Calculated properties

Q: What does PBEsol+DMFT give for the (110) surface plane of Fe5Al4Si in P4/mmm (4.0 Å thin film)?
A: The largest long-lived d-shell local moment in the paramagnetic state is 1.610 Bohr magnetons, the largest instantaneous d-electron local moment is 2.197 Bohr magnetons and the ratio of the quasiparticle effective mass to the band mass is 3.416.

Q: What does PBEsol+DMFT give for Mn2ZnC in R-3m?
A: The largest long-lived d-shell local moment in the paramagnetic state is 1.486 Bohr magnetons, the largest instantaneous d-electron local moment is 2.354 Bohr magnetons and the ratio of the quasiparticle effective mass to the band mass is 3.483.

Task: estimate the PBEsol+DMFT result for B20 RuGe in P213.
Answer: largest long-lived d-shell local moment in the paramagnetic state 0.085 Bohr magnetons and largest instantaneous d-electron local moment 1.468 Bohr magnetons

Q: What does PBEsol+DMFT give for the (11-20) surface plane of CoPdNi3 in R3m (5.1 Å thin film)?
A: The largest long-lived d-shell local moment in the paramagnetic state is 1.649 Bohr magnetons, the largest instantaneous d-electron local moment is 1.898 Bohr magnetons and the ratio of the quasiparticle effective mass to the band mass is 3.988.

Q: What does PBEsol+DMFT give for a two-dimensional crystal of ZrV2Te6 in C2/m (2 monolayers)?
A: The largest long-lived d-shell local moment in the paramagnetic state is 1.424 Bohr magnetons, the largest instantaneous d-electron local moment is 2.259 Bohr magnetons and the ratio of the quasiparticle effective mass to the band mass is 2.370.

Q: What does PBEsol+DMFT give for a neutral Ga-site vacancy in MnGaGe in I4/mmm (30 atoms per supercell)?
A: The largest long-lived d-shell local moment in the paramagnetic state is 2.704 Bohr magnetons and the largest instantaneous d-electron local moment is 3.082 Bohr magnetons.

Task: estimate the PBEsol+DMFT result for the (100) surface plane of MnAu2Ag in I-4m2 (6.0 Å thin film).
Answer: largest long-lived d-shell local moment in the paramagnetic state 4.034 Bohr magnetons and largest instantaneous d-electron local moment 4.084 Bohr magnetons

Q: What does PBEsol+DMFT give for Fe2Ir in C2/m?
A: The largest long-lived d-shell local moment in the paramagnetic state is 2.279 Bohr magnetons and the largest instantaneous d-electron local moment is 2.618 Bohr magnetons.

Task: estimate the PBEsol+DMFT result for In2AuCoSb2 in R-3m.
Answer: largest long-lived d-shell local moment in the paramagnetic state 0.161 Bohr magnetons, largest instantaneous d-electron local moment 1.358 Bohr magnetons and ratio of the quasiparticle effective mass to the band mass 1.194

Task: estimate the PBEsol+DMFT result for a neutral H-site vacancy in Ni2H in P-3m1 (27 atoms per supercell).
Answer: largest long-lived d-shell local moment in the paramagnetic state 0.267 Bohr magnetons and largest instantaneous d-electron local moment 1.027 Bohr magnetons

Task: estimate the PBEsol+DMFT result for TaFePt14 in P4/mmm.
Answer: largest long-lived d-shell local moment in the paramagnetic state 2.664 Bohr magnetons and largest instantaneous d-electron local moment 2.820 Bohr magnetons

Q: What does PBEsol+DMFT give for the (001) surface plane of FeNb2O6 in C2/m (11.9 Å thin film)?
A: The largest long-lived d-shell local moment in the paramagnetic state is 3.858 Bohr magnetons and the largest instantaneous d-electron local moment is 3.881 Bohr magnetons.

Task: estimate the PBEsol+DMFT result for the (110) surface plane of Co4Zn in I4/m (7.8 Å thin film).
Answer: largest long-lived d-shell local moment in the paramagnetic state 1.547 Bohr magnetons, largest instantaneous d-electron local moment 1.823 Bohr magnetons and ratio of the quasiparticle effective mass to the band mass 4.051

Task: estimate the PBEsol+DMFT result for Co substituting for Ru in OsRuP4 in P2/m (1 in 8).
Answer: largest long-lived d-shell local moment in the paramagnetic state 0.460 Bohr magnetons and largest instantaneous d-electron local moment 1.372 Bohr magnetons

Q: What does PBEsol+DMFT give for CsRbMnI6 in F-43m?
A: The largest long-lived d-shell local moment in the paramagnetic state is 3.768 Bohr magnetons and the largest instantaneous d-electron local moment is 3.934 Bohr magnetons.

Q: What does PBEsol+DMFT give for Ta2Mo2SSe6I in Pm (closely spaced impurity pair)?
A: The largest long-lived d-shell local moment in the paramagnetic state is 0.196 Bohr magnetons and the largest instantaneous d-electron local moment is 1.783 Bohr magnetons.